{"compound": "the reaction SiHOH* → SiOH* + H* on Si-terminated Mo3Si(110)", "method": "harmonic transition-state theory on r2SCAN+rVV10//rev-vdW-DF2", "remark": "the same calculation in rev-vdW-DF2 missed its lab check on barriers", "log10 of the forward rate constant in s⁻¹ (200 °C)": 10.1, "log10 of the forward rate constant in s⁻¹ (300 °C)": 10.7, "log10 of the forward rate constant in s⁻¹ (400 °C)": 11.1}